First-principles data

Q: What does r2SCAN+rVV10 give for a (001) slab of In2HgTe2 (P21/m, no. 11)?
A: The work function is 4.45 eV.

Task: estimate the DFT (r2SCAN) result for a (110) slab of CuRh2Fe (Fm-3m, no. 225).
Answer: work function 4.84 eV

Q: What does DFT (r2SCAN) give for Ca4TaO4 (P4/nmm)?
A: The volume is 14.5 Å³ per atom.

Q: What does DFT (r2SCAN) give for Hg2W5Ta6 (I4/mmm, no. 139)?
A: The total magnetic moment per atom is 0.00 Bohr magnetons per atom.